crystal, symmetry, case, method, remark, result
hexagonal Ti₄BiN₂S, P-6m2, "(11-20) slab, slab thickness = 8.0 Å", r2SCAN meta-GGA, -, average nearest-neighbor distance 2.195 Å; separation of the film's two opposite outermost atomic planes 7.734 Å; shortest interatomic distance 1.963 Å
HfTa2MoC3, R3m, "(11-20) surface, 7.8 Å film", GGA-PBEsol, -, vacuum work function 3.93 eV
tetragonal V₃Cr₂Ru, P4/mmm, "(101) slab, slab thickness = 8.3 Å", r2SCAN meta-GGA, -, electronic DOS in a window of about ±0.2 eV centered on the Fermi energy 0.805 states/eV per atom
tetragonal Sr₂CuSi₂O₇, P-42₁m, -, r2SCAN+D3(BJ), -, maximum site-projected spin moment 0.708 μB
TiBi, P4/nmm, "sheet, 1 layer", SCAN+rVV10, -, electronic DOS in a window of about ±0.2 eV centered on the Fermi energy 0.691 states/eV per atom
rhombohedral Mo₆Ni₇, R-3m, "(10-11) slab, slab thickness = 12.1 Å", GGA-PBEsol, -, vacuum work function 4.54 eV
Si5GeC2Sn2, Cm, -, MACE-MPA-0 (machine-learned potential), -, longitudinal wave velocity of the polycrystalline aggregate 5.697 km s⁻¹; transverse sound velocity v_t of the polycrystalline aggregate 3.001 km s⁻¹; elastic Debye temperature θ_D 375.8 K
orthorhombic IrB, Pnma, "(100) slab, slab thickness = 11.5 Å", SCAN+rVV10, -, vacuum work function 4.81 eV
Pd4Au5, I4/mmm, "(110) surface, 12.0 Å film", MACE-MPA-0 (machine-learned potential), -, E_surf 1.11 J m-2
monoclinic LuYO₄, Cm, -, HSE06 hybrid DFT, -, calculated minimum vertical band gap 5.966 eV
monoclinic Ti₂Mo₃Si₄, P2₁/c, -, r2SCAN+SOC, doubtful: it includes the strain energy of another functional's geometry, ΔE_f -0.58 eV per atom
orthorhombic Rb₂CdPb, Cmcm, "neutral vacancy on the Rb sublattice (V(Rb)), simulation box of 32 atoms", r2SCAN+rVV10, "doubtful: the moment doesn't fit the electron count, so bands are partly filled on this k-mesh", cell spin magnetic moment 0.750 μB; maximum site-projected spin moment 0.137 μB